First-principles data

Formula; System; Method; Remark; Breaking O-H bond distance at the TS [Å]; Absolute value of the transition-state imaginary frequency, frozen slab [cm^-1]; net atomic Bader charges summed over the adsorbate in the transition state [e]; E_ZPE(TS) − E_ZPE(IS) [eV]
reaction CH₃OH* → CH₃O* + H* on Rh(211) precovered with 1.7 hfac per nm²; 1.78 nm² cell, hfac: hexafluoroacetylacetonate; rev-vdW-DF2; "the layer has a lower arrangement that the search missed; the search may have missed a lower arrangement of the layer"; 1.40; 943; -0.15; -0.23
reaction Hacac* → acac* + H* on Al/Cu-terminated η2-CuAl(001) (axes b < c < a); Hacac: acetylacetone (enol), acac: acetylacetonate; rev-vdW-DF2; the surface itself rearranges; 1.41; 1029; -2.22; -0.20